{"formula": "MgZn2SeTe2", "sg": "P3m1", "xc": "DFT-PBEsol", "electron band mass [m_e]": 0.10}
{"formula": "Mg3 Pb3 Se5 Te1", "sg": "P3m1, #156", "xc": "DFT (LDA)", "electron band mass [m_e]": 0.58}